Calculated properties

We ran r2SCAN+rVV10 on Sr₂CaMgSe₄ in P2/m, No. 10 and found that its vibrational Helmholtz free energy at 50 K is 25 meV atom⁻¹, its vibrational Helmholtz free energy at 100 K is 20 meV atom⁻¹, its vibrational Helmholtz free energy at 200 K is -2 meV atom⁻¹, its vibrational Helmholtz free energy at 298 K is -36 meV atom⁻¹, its vibrational Helmholtz free energy at 600 K is -182 meV atom⁻¹ and its vibrational Helmholtz free energy at 1000 K is -437 meV atom⁻¹.